Computed values

CaCuIn4 (P21/m), neutral Cu vacancy, 24-atom cell; DFT-r2SCAN; density of states within about 0.4 eV of the Fermi level 0.314 states/eV per atom
InSbTe3 (Pnma), two-dimensional crystal, 2-layer; r²SCAN+D3(BJ); electron effective mass 0.32 electron masses
Nb3Ir (Pm-3n), lithium at the niobium position (LiNb), 1 in every 24 substituted; MACE-MPA-0 (machine-learned potential); substitution energy 1.56 eV
Mg2CdZnO4 (I-42m); MACE-MPA-0 (machine-learned potential); lowest optical phonon at the zone centre (negative if imaginary) 119.0 cm⁻¹
Cu3NiTe4 (P-43m); DFT-PBEsol; volume 22.3 Å³ per atom
ScHfTe4 (P2/m), niobium at the hafnium position (NbHf), 1 in every 4 substituted; HSE06+D3(BJ); substitution energy 1.33 eV
(100)-oriented Ta5Co surface (C2/m), 4.8 Å slab; DFT-PBEsol; density of states within about 0.2 eV of the Fermi level 1.040 states/eV per atom; spin polarisation near the Fermi level 16.48 %; largest spin moment on one atom 1.016 μB
Cs2BaThS4 (P2/m); DFT-PBEsol; formation energy -1.81 eV per atom
Y10CdAg (I4/mmm); DFT-HSE06; transverse speed of sound in a polycrystal 2.014 km/s; elastic Debye temperature 212.3 K
SbTe (P-3m1), chromium at the antimony position (CrSb) (site 3 of 3), 1 in every 18 substituted; HSE06+D3(BJ) (remark: doubtful: it includes the strain energy of another functional's geometry); substitution energy 0.44 eV
HfZrS2Se2, phosphorus at the selenium position (PSe) (site 1 of 4) in a sheet, 1 in every 12 substituted; DFT-r2SCAN (remark: doubtful); work function 6.35 eV
CrWTiHf2N5 (Imm2); DFT-r2SCAN (remark: doubtful); density of states within about 0.4 eV of the Fermi level 0.391 states/eV per atom; spin polarisation near the Fermi level -14.15 %; largest spin moment on one atom 2.755 μB
Sc5Si3 (P63/mcm), arsenic at the scandium position (AsSc) (8-fold site), 1 in every 20 substituted; MS-B86bl (remark: doubtful: it includes the strain energy of another functional's geometry); substitution energy 1.77 eV
NbWRuCo5 (Pmm2), neutral W vacancy, 32-atom cell, from the pure elements; PET-OMat-S (machine-learned potential); formation energy 3.21 eV
(110)-oriented Y2SbTe surface (P4/mmm), 12.2 Å slab; HISS+SOC (remark: doubtful: it includes the strain energy of another functional's geometry); surface energy 0.48 J/m²
BaAl2Ti2O8 (P-3), neutral O vacancy (3-fold site), 26-atom cell; DFT-PBEsol; calculated widest gap near the Fermi level 2.049 eV; calculated gap between filled and empty levels 2.049 eV
Mg5Cu (P-62m), (10-10) surface, 13.8 Å film; DFT-HSE06 (remark: doubtful); density of states within about 0.2 eV of the Fermi level 0.360 states/eV per atom
In2Sb2Se3Te3 (P1), sheet, 2 layers; TM (remark: doubtful); work function 5.27 eV
Ta2Rh3 (Fdd2); r²SCAN+SOC; formation energy -0.52 eV per atom
CrClBr2 (C2/m), two-dimensional crystal, 2-layer; r²SCAN+rVV10; mean distance to the nearest neighbour 2.426 Å; height between the outermost atoms 9.001 Å; mean spacing of the layers 6.121 Å
BaSrRu2O6 (P63/mmc); DFT (LDA) (remark: doubtful: it includes the strain energy of another functional's geometry); formation energy -2.20 eV per atom
ScTi3 (P63/mmc), hafnium at the scandium position (HfSc), 1 in every 6 substituted; SevenNet-l3i5 (machine-learned potential); substitution energy -0.33 eV
spinel GeCu2O4, niobium at the copper position (NbCu), 1 in every 8 substituted; DFT-r2SCAN; lattice constant a 5.725 Å; lattice constant c 9.283 Å; mean distance from the doped site to its 4 nearest neighbours 1.986 Å; change in volume per atom -0.023 %
Ba3P2O2Se6 (P-3m1); DFT-r2SCAN; shear modulus (Hill average) 11.91 GPa; Young's modulus (Hill average) 31.59 GPa; elastic constant C11 36.43 GPa; elastic constant C12 23.31 GPa; elastic constant C13 20.66 GPa; elastic constant C33 85.04 GPa
FeC6Sn2N6 (P-3), sheet, 2 layers; r²SCAN+D3(BJ); mean distance to the nearest neighbour 1.349 Å; height between the outermost atoms 11.34 Å; mean spacing of the layers 5.355 Å
2H-SnS2 (P-3m1), Mn substituting for Sn, 1 in 9; optB88-vdW; net spin moment of the cell 2.998 μB; largest spin moment on one atom 2.895 μB
Sc2Ni5Cu5 (Pmmm), hafnium at the scandium position (HfSc) (next to 10 Cu and 8 Ni), 1 in every 4 substituted; rev-vdW-DF2 (remark: doubtful: it includes the strain energy of another functional's geometry); substitution energy 0.19 eV
Cd4HgS4Se (Imm2), (010) surface, 4.2 Å film; DFT-HSE06; surface energy 0.27 J/m²
Mg2MnAu9 (P4/mmm), neutral gold-site vacancy (VAu) (site 4 of 4), 24-atom simulation cell; DFT-PBEsol; mean outward shift of the defect site's first shell of neighbours -0.043 Å; largest shift of a host atom 0.100 Å
Nb3W3Mo (Cm), bismuth at the tungsten position (BiW) (site 1 of 3), 1 in every 12 substituted; DFT-r2SCAN; lattice constant a 4.568 Å; lattice constant b 3.235 Å; lattice constant c 16.16 Å; mean distance from the doped site to its 14 nearest neighbours 3.006 Å; change in volume per atom 1.611 %
SnSi4C3Ge2 (Imm2); rev-vdW-DF2; formation energy 0.23 eV per atom
ZrNbGa (I4/mmm); HSE12s; calculated band gap 0.00 eV